crystal; case; functional; remark; C_Q(¹⁷O) [MHz]
amorphous InGaZnO4 of low density (5.24 g/cm³); "O atom (bonded to 2 Ga and 1 Zn; 3.06 Å from the defect) at an O vacancy (charge +2; the missing O was bonded to 2 Ga and 1 Zn; nearest metals Zn at 2.8 Å, Ga at 3.0 Å, Ga at 3.1 Å, Ga at 3.1 Å and Zn at 3.1 Å)"; HSE06 on r²SCAN geometries; "such values missed their lab check; a learned potential made the glass; includes a lasting rearrangement of the glass"; 5.91